Simulation summary

compound	space group	case	functional	remark	result	experimental value
monoclinic CoPd	P21/m	-	r2SCAN	-	D(E) averaged from about 0.4 eV below to about 0.4 eV above EF 0.845 states/eV per atom; spin polarization near EF -72.30 %; largest single-site spin moment (m_max) 2.122 μB	CoPd (phase not stated): ordered moment = 1.97 μB (for Co, neutron diffraction)
cubic YRhPdIn	F-43m	-	HISS	-	D(E) averaged from about 0.4 eV below to about 0.4 eV above EF 0.512 states/eV per atom	-
YRh2Zn3	P6/mmm	neutral Y vacancy, 36-atom cell	r2SCAN+rVV10+SOC	-	D(E) averaged from about 0.4 eV below to about 0.4 eV above EF 0.549 states/eV per atom	-
cubic YMo4Cu3O12	Im-3	-	r2SCAN	-	D(E) averaged from about 0.4 eV below to about 0.4 eV above EF 0.514 states/eV per atom	-
Ca2Pt4AgGa3	P-4m2	neutral Ca interstitial, 40-atom cell	PBEsol	-	D(E) averaged from about 0.4 eV below to about 0.4 eV above EF 0.341 states/eV per atom	-
Ta5Mo	C2/m	Sc substituting for Ta (site 3 of 3), 1 in 20	PBEsol	-	D(E) averaged from about 0.4 eV below to about 0.4 eV above EF 1.103 states/eV per atom	-
1T-NbTe2	P-3m1	Pb substituting for Nb, 25% Pb	r2SCAN+D3(BJ)	-	D(E) averaged from about 0.4 eV below to about 0.4 eV above EF 0.470 states/eV per atom	-
tetragonal WRh6Sn	P4/mmm	-	PBEsol	-	D(E) averaged from about 0.4 eV below to about 0.4 eV above EF 0.688 states/eV per atom	-
tetragonal Sr6Sb3O2	I4/mmm	-	r2SCAN	-	D(E) averaged from about 0.4 eV below to about 0.4 eV above EF 0.578 states/eV per atom	-
rhombohedral copper aluminum diselenide	R3m	Zn on the Al site (ZnAl), on 1 of 7 sublattice sites	HSE06	-	D(E) averaged from about 0.4 eV below to about 0.4 eV above EF 0.140 states/eV per atom	-
PtSTe	Pm	Sb substituting for Te (site 1 of 4), 1 in 8	r2SCAN+SOC	-	D(E) averaged from about 0.4 eV below to about 0.4 eV above EF 0.252 states/eV per atom	-
trigonal K2RuF6	P-3m1	neutral F-site vacancy (VF), periodic cell with 27 atoms	PBEsol	-	D(E) averaged from about 0.4 eV below to about 0.4 eV above EF 0.459 states/eV per atom; spin polarization near EF -96.62 %; net spin magnetic moment per cell 7 μB; largest single-site spin moment (m_max) 1.958 μB	-
orthorhombic Ti6Co5Cu	Immm	-	r2SCAN	-	D(E) averaged from about 0.4 eV below to about 0.4 eV above EF 0.694 states/eV per atom; spin polarization near EF 43.37 %; largest single-site spin moment (m_max) 1.436 μB	-
monoclinic TiMo3S7Se	Pm	neutral S-site vacancy (VS) (site 7 of 7), periodic cell with 24 atoms	GFN1-xTB (tight binding)	doubtful: it relaxed to a cell whose proportions differ from the given one's by over 8%	D(E) averaged from about 0.4 eV below to about 0.4 eV above EF 0.476 states/eV per atom	-
Pt4PdCu4	I4/mmm	neutral Cu vacancy, 27-atom cell	r2SCAN	-	D(E) averaged from about 0.4 eV below to about 0.4 eV above EF 0.789 states/eV per atom	-
tetragonal BaPt2P	I41/amd	-	SG4	-	D(E) averaged from about 0.4 eV below to about 0.4 eV above EF 0.386 states/eV per atom	-